Computed values

Within DFT (r2SCAN), the CuZr4Mg (110) surface [P4/mmm] (8.8 Å slab) is found to have a nearest-neighbor distance averaged over all atoms of 2.852 angstrom, a slab thickness between the outermost nuclei of 6.867 angstrom and a min. internuclear distance of 2.677 angstrom. the CuGdO2 (11-20) surface [R-3m] (3.6 Å slab) was studied in DFT-PBEsol, where its nearest-neighbor distance averaged over all atoms equals 1.866 angstrom, its slab thickness between the outermost nuclei equals 1.822 angstrom and its min. internuclear distance equals 1.777 angstrom.